DFT results

Formula; System; Method; Remark; Result
reaction Al(CH3CH(CH2)CH3)2(CH3O)* → Al(CH3CH(CH2)CH3)(CH3O)* + CH3CH(CH2)CH3* on Al-terminated Al3Ta(110); -; harmonic transition-state theory on rev-vdW-DF2; "this method missed its lab check on barriers; the path may not begin at the reactant's pose"; "log10 of the backward rate constant in s⁻¹ (300 °C, per site at unit coverages) 11.3; log10 of the reaction probability per collision from the gas (300 °C) 0.0"
BHOH* → BOH* + H* on Ru(0001); -; harmonic transition-state theory on optB88-vdW//rev-vdW-DF2; the same calculation in rev-vdW-DF2 missed its lab check on barriers; log10 of the backward rate constant in s⁻¹ (300 °C, per site at unit coverages) 10.9
SiBr3N(CH3)2* → SiBr2N(CH3)2* + Br* on the Si-terminated C54-TiSi2(111) surface; -; harmonic transition-state theory on RPBE//rev-vdW-DF2; -; "log10 of the backward rate constant in s⁻¹ (300 °C, per site at unit coverages) 0.7; log10 of the reaction probability per collision from the gas (300 °C) -15.2"
Mo(CO)(NO)(ads) → Mo(NO)(ads) + CO(ads) on Mo(110); -; harmonic transition-state theory on RPBE//rev-vdW-DF2; a ligand is bound by another atom than usual; log10 of the backward rate constant in s⁻¹ (300 °C, per site at unit coverages) 7.2
MoO2(NH)Br2* decomposition to MoO2(NH)Br* + Br* over Mo/N-terminated β-Mo2N(001); -; harmonic transition-state theory on rev-vdW-DF2; "this method missed its lab check on barriers; the program warned about an electronic state"; log10 of the backward rate constant in s⁻¹ (300 °C, per site at unit coverages) 0.5
NbI(ads) + H(ads) → Nb(ads) + HI(ads) on Si-terminated NbSi2(10-12); -; harmonic transition-state theory on r2SCAN+rVV10//rev-vdW-DF2; "the same calculation in rev-vdW-DF2 missed its lab check on barriers; the surface itself rearranges"; log10 of the backward rate constant in s⁻¹ (300 °C, per site at unit coverages) 9.9
elementary step I2* → 2 I* on RhAl(110) with mixed Al/Rh termination; -; harmonic transition-state theory on rev-vdW-DF2; "this method missed its lab check on barriers; no saddle, as the path falls straight to the products; a reactant or product has no intact minimum"; log10 of the backward rate constant in s⁻¹ (300 °C, per site at unit coverages) 3.5
dissociation of adsorbed AlH3(N(CH3)3) into adsorbed AlH2(N(CH3)3) and an adsorbed H atom on the (0001) surface of Co; -; harmonic transition-state theory on rev-vdW-DF2; "this method missed its lab check on barriers; it probably has a faster way to split"; "log10 of the backward rate constant in s⁻¹ (300 °C, per site at unit coverages) 12.0; log10 of the reaction probability per collision from the gas (300 °C) 0.0"
HCl* → Cl* + H* on Rh(211); -; harmonic transition-state theory on optB88-vdW//rev-vdW-DF2; "the same calculation in rev-vdW-DF2 missed its lab check on barriers; no saddle, as the path falls straight to the products; a reactant or product has no intact minimum"; log10 of the backward rate constant in s⁻¹ (300 °C, per site at unit coverages) -1.4
BN(a) → B(a) + N(a) dissociation step on the Al/Sc-terminated Al3Sc(111) facet; -; harmonic transition-state theory on rev-vdW-DF2; "this method missed its lab check on barriers; the surface itself rearranges; an adsorbed atom has sunk below the surface"; log10 of the backward rate constant in s⁻¹ (300 °C, per site at unit coverages) 6.7
dissociation of adsorbed SiI3N(CH3)2 into adsorbed N(CH3)2 and SiI3 on the Si-terminated (112) surface of tetragonal MoSi2; -; harmonic transition-state theory on RPBE//rev-vdW-DF2; "only an estimate, as no saddle converged; further bonds break past the saddle"; "log10 of the backward rate constant in s⁻¹ (300 °C, per site at unit coverages) -6.2; log10 of the reaction probability per collision from the gas (300 °C) -14.6"
reaction between RhF6 and SiI3 adsorbates giving surface-bound RhF5 and SiFI3 on the Si-terminated (011) face of MnP-structured RhSi (axes chosen so that b < a < c); -; harmonic transition-state theory on r2SCAN+rVV10//rev-vdW-DF2; "the same calculation in rev-vdW-DF2 missed its lab check on barriers; only an estimate, as no saddle converged; a reactant or product has no intact minimum; further bonds break past the saddle"; log10 of the backward rate constant in s⁻¹ (300 °C, per site at unit coverages) -3.9
reaction Ni(tmeda)(CH3)Cl* → Ni(tmeda)Cl* + CH3* on Al/Ni-terminated NiAl(110); tmeda: tetramethylethylenediamine; harmonic transition-state theory on optB88-vdW//rev-vdW-DF2; "the same calculation in rev-vdW-DF2 missed its lab check on barriers; the saddle has no imaginary mode on a rigid slab"; log10 of the backward rate constant in s⁻¹ (300 °C, per site at unit coverages) 7.3
the reaction Co(tmeda)(C2H5)Cl* → Co(tmeda)Cl* + C2H5* on Al/Co-terminated CoAl(110); tmeda: tetramethylethylenediamine; harmonic transition-state theory on r2SCAN+rVV10//rev-vdW-DF2; "the same calculation in rev-vdW-DF2 missed its lab check on barriers; the energy of spin polarization is rev-vdW-DF2's; may be too high, as its change with spin is borrowed; a lower path, on which other bonds change too, may exist; no saddle, as the path falls straight to the products; the slab's lower magnetic state isn't used"; log10 of the backward rate constant in s⁻¹ (300 °C, per site at unit coverages) -1.6
decomposition of chemisorbed or physisorbed SiCl3N(CH3)2 to surface-bound SiCl2N(CH3)2 and Cl on Co/Si-terminated CoSi(100); -; harmonic transition-state theory on optB88-vdW//rev-vdW-DF2; "the same calculation in rev-vdW-DF2 missed its lab check on barriers; DFT didn't follow the whole path"; "log10 of the backward rate constant in s⁻¹ (300 °C, per site at unit coverages) -1.6; log10 of the reaction probability per collision from the gas (300 °C) -0.2"
surface reaction Al(CH3)2(ads) + WO2Cl2(ads) → Al(CH3)2Cl(ads) + WO2Cl(ads) on W(110); -; harmonic transition-state theory on RPBE//rev-vdW-DF2; only an estimate, as no saddle converged; log10 of the backward rate constant in s⁻¹ (300 °C, per site at unit coverages) 6.6